Calculated properties

- β-silicon nitride, O_N, N 2c site on the threefold axis, -1 charge state, free-carrier scattering neglected, defect concentration 1 × 10²⁰ cm⁻³, directionally averaged: r²SCAN + T-matrix and Boltzmann transport (remark: this method missed its lab check on dopants that give free carriers; the defect's scattering is probably a little low; this method makes the pure crystal's conductivity far too high) phonon thermal conductivity at 300 K with defect-induced force-constant changes but no mass difference 114 W m⁻¹ K⁻¹
- wurtzite AlN with Ca on 12.5% of the cation sites and Ge on 12.5% of the cation sites, stress-free, one quasi-random Al36Ca6Ge6N48 cell: PBEsol (remark: not checked against measurements) a-axis lattice constant 3.197 angstrom, lattice parameter c 5.097 angstrom
- Ta5GeB2 in I4/mcm, r2SCAN structure: r²SCAN + Boltzmann transport with a constant mean free path (remark: this method missed its lab check) apparent carrier concentration from the magnitude of the mean Hall coefficient at 295 K 1.38 ×10²² cm⁻³, μH/λ at 295 K (mean free path λ in nm) 2.36 cm² V⁻¹ s⁻¹
- CH2CH adsorbed on the Al/Rh termination of RhAl(110): RPBE//rev-vdW-DF2 (remark: the same calculation in rev-vdW-DF2 missed its lab check) formation energy w.r.t. CH4(g) + H2(g) 2.74 eV
- reaction Co(Cp)* + H* → Co* + CpH* on Al/Co-terminated CoAl(110): harmonic transition-state theory on r²SCAN+rVV10//rev-vdW-DF2 (remark: the same calculation in rev-vdW-DF2 missed its lab check on barriers; the energy of spin polarization is rev-vdW-DF2's; may be too high, as its change with spin is borrowed; the saddle is only one stage's, and another may be higher; the barrier may be too low, as DFT didn't follow the whole path; DFT didn't follow the whole path; the slab's lower magnetic state isn't used) log10(kf/s⁻¹) at 200 °C, per site at unit coverages -11.6, log10(kf/s⁻¹) at 300 °C, per site at unit coverages -7.4, log10(kf/s⁻¹) at 400 °C, per site at unit coverages -4.5
- ferroelectric lithium tantalate in R3c, B_O: HSE06 (remark: the host's gap is unsure) (3+/-) defect level above the top of the valence band 4.60 eV, (3+/-) defect level below the bottom of the conduction band 0.89 eV, (-/3-) defect level above the top of the valence band 4.62 eV, (-/3-) defect level below the bottom of the conduction band 0.87 eV
- gas-phase dissociative electron attachment e⁻ + IrMeCl3 → IrCl3 + CH3⁻: ωB97M-V//ωB97X-D3(BJ) (remark: not checked against measurements) thermodynamic threshold energy at 0 K 2.18 eV
- pristine TiN(100), surface Ti atom (bonded to 5 N, and to Cl of the adsorbate; 0.1 Å below the adsorbate-free surface's top heavy atom; one of 3 alike) beside intact adsorbed AlCl3, adsorbed at an areal density of 0.86/nm²: RPBE ΔSCF on r²SCAN+rVV10 geometries (remark: its lab check passed, but had no case like this) binding energy offset of the titanium 2p3/2 photoemission peak from the substrate's own peak 0.04 eV
- amorphous In-Ga-Zn oxide (In:Ga:Zn = 5:1:3), Zn atom (bonded to 4 O at 1.92 to 2.10 Å), defect-free, quenched sample 3: LAK on r²SCAN geometries (remark: such values missed their lab check; a learned potential made the glass) C_Q (e²qQ/h) of ⁶⁷Zn -23.8 MHz
- V_Si near the interface of 4H-SiC with SiO2 on both polar c-plane faces, 0.7 Å into the 4H-SiC from interface 1, the Si face, (0001), of 4H-SiC against SiO2, at a site bonded to 3 C + 1 O: HISS (remark: one site in one model; not converged with the cell's size; the same calculation in HSE06 missed its lab check) effective U for charge state -3 0.74 eV
- Pb on free-standing divacancy graphene, at the relaxed adatom position: r²SCAN+rVV10 net Bader charge of Pb 0.85 e, Hirshfeld moment on Pb 0.00 μ_B, total spin moment M_tot 0 μ_B, minimum Pb–C distance 2.53 angstrom
- bare Mo(110) surface, gain peak (mostly the antisymmetric C-H stretch of CH3 bonded to C) in the infrared difference spectrum (after less before, reacting groups only, field normal to the surface, 20 cm-1 line width) of the step EtSH → SEt* + H* (EtSH dissociates at a bond to H), slab model with a cell area of 1.1 nm²: r²SCAN+rVV10 (remark: not checked against measurements; the product may have lower forms) IR intensity gained per cell (single-line equivalent at equal height) 2.9 km/mol
- encounter complex for gas-phase formation of Mo(N(CH3)2)Cl4 and SiH3Cl from MoCl5 and SiH3N(CH3)2 by ligand exchange, in the doublet electronic state: ωB97X-D3(BJ) entropy minus the summed entropies of the isolated reactants, all at 1 bar and 298 K -205.1 J/(mol K), sum of Hirshfeld charges on the atoms of the first reactant -0.12 e, Nα − Nβ on the first reactant fragment 0.99
- non-crystalline HfO2 carrying 6.7 OH per nm² of surface, C atom (bonded to 3 H and O) of intact adsorbed MeOH, adsorbed at an areal density of 0.84/nm²: HSE06 ΔSCF on r²SCAN+rVV10 geometries (remark: not checked against measurements; one small patch, and a learned potential made the glass) BE(C 1s) − BE(1s of C bonded to 3 H and O in gaseous MeOH) -1.21 eV
- vapor-phase conversion of TaBr5 and Zn(C2H5)2 into Ta(C2H5)Br4 and Zn(C2H5)Br by exchange of ligands: PBE0-D3(BJ)//ωB97X-D3(BJ) (remark: not checked against measurements) ΔHr(T = 298 K) -57.0 kJ mol⁻¹
- low-density amorphous structure of InGaZnO4 at 4.75 grams per cubic centimetre, Zn atom (bonded to 4 O; to 3 O without the defect; 2.43 Å from the defect) at interstitial H (charge +1; as a hydroxyl; nearest metals Zn at 2.4 Å, In at 2.5 Å, Zn at 2.6 Å, Ga at 3.3 Å and Ga at 3.7 Å): LAK on r²SCAN geometries (remark: such values missed their lab check; a learned potential made the glass; the sign means little, as η is near 1) C_Q (e²qQ/h) of ⁶⁷Zn -24.5 MHz